Computed values

| Formula | System | Theory | Remark | Isotropic ²⁷Al HFCC [MHz] | Axial part b of the aluminum-27 hyperfine interaction (A∥ = A_iso + 2b) [MHz] |
|---|---|---|---|---|---|
| Al1 N1 | nearest-neighbor Si(Al)–Y(Al) pair, charge 0, spin 1/2, about C1 symmetry, nucleus: Al with 4 N at 1.87 to 1.90 Å, 3.13 Å from the atom with the most spin | DD-PBE0 on HSE06 geometries | the isotropic part lacks core polarization | 34.1 | 1.85 |
| α-Al2O3 | nearest-neighbor Ca(Al)–Hf(Al) pair, charge +1, spin 1/2, about C1 symmetry, nucleus: Al with 6 O at 1.80 to 2.01 Å, 1.97 Å from the atom with the most spin | DD-PBE0 on HSE06 geometries | the isotropic part lacks core polarization | -16.9 | -0.54 |